amorphous SiO₂ with 4.1×10¹⁴ OH/cm², reaction [C4H10O2Si]H* + HfCp(NMe2)3 → [C4H10O2Si]Hf(C5H5)(NMe2)2* + HNMe2 (HfCp(NMe2)3 = (cyclopentadienyl)tris(dimethylamido)hafnium) at a full inhibitor layer of butyltrihydroxysilane (bound by Si(nBu)(OH)3 + H* → SiC4H11O2* + H2O; 2.8 per nm²), less one molecule per cell,, A = 1.45 nm², P = 10 Pa by transition-state theory on rev-vdW-DF2//r2SCAN+rVV10 (remark: not checked against measurements; one patch of a glass that a learned potential made; the slab has a lower form; with estimated vibrations) => log10(net TOF / s⁻¹) at 150 °C, without competing reactions 4.1, log10(net TOF / s⁻¹) at 250 °C, without competing reactions 4.1, log10(net TOF / s⁻¹) at 350 °C, without competing reactions 3.8
amorphous HfO₂ with 6.7×10¹⁴ OH/cm², reaction [C2H5S]* + Hf(NMe2)4 → NMe2* + [C2H5S]Hf(NMe2)3 (Hf(NMe2)4 = tetrakis(dimethylamido)hafnium) at a full inhibitor layer of ethanethiol (bound by EtSH + OH* → C2H5S* + H2O; 3.3 per nm²), A = 1.19 nm², P = 10 Pa by transition-state theory on rev-vdW-DF2//r2SCAN+rVV10 (remark: not checked against measurements; from a constrained structure, not a true saddle; in the adsorbed product the ligand only bridges to the surface; one patch of a glass that a learned potential made; the products lie above the transition state; with estimated vibrations) => log10(net TOF / s⁻¹) at 150 °C, without competing reactions -11.1, log10(net TOF / s⁻¹) at 250 °C, without competing reactions -10.5, log10(net TOF / s⁻¹) at 350 °C, without competing reactions -10.0
bare Ru(0001) slab, reaction HfCl4 → HfCl3* + Cl* at a full inhibitor layer of thiophene (bound by thiophene → C4H4S*; 2.5 per nm²), A = 1.57 nm², P = 10 Pa by transition-state theory on r2SCAN+rVV10 (remark: not checked against measurements; an unconfirmed saddle; the product can fall back, so it assumes a further step that takes 1 s; with estimated vibrations) => log10(net TOF / s⁻¹) at 150 °C, without competing reactions 0.0, log10(net TOF / s⁻¹) at 250 °C, without competing reactions -2.4, log10(net TOF / s⁻¹) at 350 °C, without competing reactions -4.1
clean TiN(100), reaction HfCp2Cl2 → Hf(C5H5)2Cl* + Cl* (HfCp2Cl2 = dichlorobis(cyclopentadienyl)hafnium), A = 1.16 nm², P = 10 Pa by transition-state theory on r2SCAN+rVV10 (remark: this method missed its lab check on sticking probabilities; the product can fall back, so it assumes a further step that takes 1 s) => log10(net TOF / s⁻¹) at 150 °C, without competing reactions -3.0, log10(net TOF / s⁻¹) at 250 °C, without competing reactions -3.7, log10(net TOF / s⁻¹) at 350 °C, without competing reactions -5.3, log10(net TOF / s⁻¹) at 450 °C, without competing reactions -6.4
amorphous Al₂O₃ with 7.2×10¹⁴ OH/cm², reaction [C2H5O]* + HfCl4 → Cl* + [C2H5O]HfCl3 at a full inhibitor layer of ethanol (bound by EtOH + OH* → C2H5O* + H2O; 5.4 per nm²), less one molecule per cell,, A = 1.11 nm², P = 10 Pa by transition-state theory on ωB97M-V//r2SCAN+rVV10 (remark: not checked against measurements; from a constrained structure, not a true saddle; one patch of a glass that a learned potential made; the products lie above the transition state; the slab has a lower form; with estimated vibrations) => log10(net TOF / s⁻¹) at 150 °C, without competing reactions -2.5, log10(net TOF / s⁻¹) at 250 °C, without competing reactions 1.6, log10(net TOF / s⁻¹) at 350 °C, without competing reactions 3.5
bare W(110) slab, reaction iPrOH → C3H7O* + H* (by C-H scission; iPrOH = isopropanol), A = 1.13 nm², P = 10 Pa by transition-state theory on rev-vdW-DF2//r2SCAN+rVV10 (remark: this method missed its lab check on sticking probabilities; a lower path may exist; assumes that the H is carried off; with estimated vibrations) => log10(net TOF / s⁻¹) at 150 °C, without competing reactions 4.5, log10(net TOF / s⁻¹) at 250 °C, without competing reactions 4.2, log10(net TOF / s⁻¹) at 350 °C, without competing reactions 3.8, log10(net TOF / s⁻¹) at 450 °C, without competing reactions 3.4
amorphous Si₃N₄ with surface densities of 4.3 NH₂ and 4.3 NH per nm², reaction RuCpEt(CO)2 → RuC9H10O2* (in which the surface's Si-N bond parts; RuCpEt(CO)2 = dicarbonyl(cyclopentadienyl)(ethyl)ruthenium) at a full inhibitor layer of acetylacetone (enol) (bound by Hacac + NH2* → C5H7O2* + NH3; 3.4 per nm²), less one molecule per cell,, A = 1.16 nm², P = 10 Pa by transition-state theory on rev-vdW-DF2//r2SCAN+rVV10 (remark: not checked against measurements; its edge-sharing tetrahedra may be unusually reactive; one patch of a glass that a learned potential made; the product can fall back, so it assumes a further step that takes 1 s; the slab has a lower form; with estimated vibrations) => log10(net TOF / s⁻¹) at 150 °C, without competing reactions -27.1, log10(net TOF / s⁻¹) at 250 °C, without competing reactions -24.9, log10(net TOF / s⁻¹) at 350 °C, without competing reactions -23.4
amorphous TiO₂ with 4.1×10¹⁴ OH/cm², reaction O-H* + hexyne → O-(hexyne·H)* (hexyne = 3-hexyne), A = 1.46 nm², P = 10 Pa by transition-state theory on HSE06-D3(BJ)//r2SCAN+rVV10 (remark: r2SCAN+rVV10 missed its lab check on sticking probabilities; one patch of a glass that a learned potential made; the product can fall back, so it assumes a further step that takes 1 s; the saddle may be that of another motion) => log10(net TOF / s⁻¹) at 150 °C, without competing reactions -2.5, log10(net TOF / s⁻¹) at 250 °C, without competing reactions -2.4, log10(net TOF / s⁻¹) at 350 °C, without competing reactions -4.2, log10(net TOF / s⁻¹) at 450 °C, without competing reactions -5.7
bare Mo(110) slab, reaction Ru(EtCp)2 → Ru(EtCp)* + EtCp* (Ru(EtCp)2 = bis(ethylcyclopentadienyl)ruthenium) at a full inhibitor layer of butylphosphonic acid (bound by BuPO3H2 → PC4H10O3* + ½ H2; 5.9 per nm²), less one molecule per cell,, A = 1.54 nm², P = 10 Pa by transition-state theory on rev-vdW-DF2//r2SCAN+rVV10 (remark: not checked against measurements; a surface atom is drawn up, over an unknown barrier; from a constrained structure, not a true saddle; its electronic state is in doubt; the final products' energy is unknown; the reference layer relaxed to a lower form; with estimated vibrations) => log10(net TOF / s⁻¹) at 150 °C, without competing reactions -100.5, log10(net TOF / s⁻¹) at 250 °C, without competing reactions -81.6, log10(net TOF / s⁻¹) at 350 °C, without competing reactions -68.7
disordered RuO₂ adlayer on Ru(0001) with surface OH coverage of 3.8 per nm² (model of native RuOx on Ru), reaction Hf(NMe2)4 → C8H23HfN4* + H* (by C-H scission; Hf(NMe2)4 = tetrakis(dimethylamido)hafnium) at a full inhibitor layer of (dimethylamino)trimethylsilane (bound by SiMe3(NMe2) + H* → SiC3H9* + C2H7N; 2.5 per nm²), A = 1.57 nm², P = 10 Pa by transition-state theory on rev-vdW-DF2//r2SCAN+rVV10 (remark: not checked against measurements; its electronic state is in doubt; one patch of a glass that a learned potential made; the product can fall back, so it assumes a further step that takes 1 s; with estimated vibrations) => log10(net TOF / s⁻¹) at 150 °C, without competing reactions -24.2, log10(net TOF / s⁻¹) at 250 °C, without competing reactions -23.1, log10(net TOF / s⁻¹) at 350 °C, without competing reactions -22.3
hydroxylated m-ZrO₂(1̄11), bridging OH coverage 4.5 nm⁻², reaction O-H* + HfCl4 → O-HfCl3* + HCl at a full inhibitor layer of acetylacetone (enol) (bound by Hacac + OH* → C5H7O2* + H2O; 3.0 per nm²), less one molecule per cell,, A = 1.33 nm², P = 10 Pa by transition-state theory on HSE06-D3(BJ)//r2SCAN+rVV10 (remark: not checked against measurements; a lower path may exist; from a constrained structure, not a true saddle; the reference layer relaxed to a lower form; the top may be a constrained point on the way into the layer; with estimated vibrations) => log10(net TOF / s⁻¹) at 150 °C, without competing reactions 1.2, log10(net TOF / s⁻¹) at 250 °C, without competing reactions 3.4, log10(net TOF / s⁻¹) at 350 °C, without competing reactions 4.0
bare Cu(111) slab, reaction [C4H10O3P]* + Ru(dmbd)(CO)3 → [C4H10O3P]Ru(dmbd)(CO)2* + CO (Ru(dmbd)(CO)3 = tricarbonyl(2,3-dimethylbutadiene)ruthenium) at a full inhibitor layer of butylphosphonic acid (bound by BuPO3H2 → PC4H10O3* + ½ H2; 5.4 per nm²), A = 1.48 nm², P = 10 Pa by transition-state theory on rev-vdW-DF2//r2SCAN+rVV10 (remark: not checked against measurements; from a constrained structure, not a true saddle; the final products' energy is unknown; with estimated vibrations) => log10(net TOF / s⁻¹) at 150 °C, without competing reactions -69.7, log10(net TOF / s⁻¹) at 250 °C, without competing reactions -57.1, log10(net TOF / s⁻¹) at 350 °C, without competing reactions -48.5
amorphous Ta₂O₅ with 4.7×10¹⁴ OH/cm², reaction Hf(NMe2)4 → HfC8H24N4(H2)* (in which the surface's O-H bond parts, with what it took from the surface in brackets; Hf(NMe2)4 = tetrakis(dimethylamido)hafnium) at a full inhibitor layer of trimethoxy(propyl)silane (bound by Si(nPr)(OMe)3 + H* → SiC5H13O2* + CH4O; 1.6 per nm²), less one molecule per cell,, A = 1.27 nm², P = 10 Pa by transition-state theory on ωB97M-V//r2SCAN+rVV10 (remark: not checked against measurements; one patch of a glass that a learned potential made; the product can fall back, so it assumes a further step that takes 1 s; the slab has a lower form; with estimated vibrations) => log10(net TOF / s⁻¹) at 150 °C, without competing reactions 1.9, log10(net TOF / s⁻¹) at 250 °C, without competing reactions -2.3, log10(net TOF / s⁻¹) at 350 °C, without competing reactions -5.1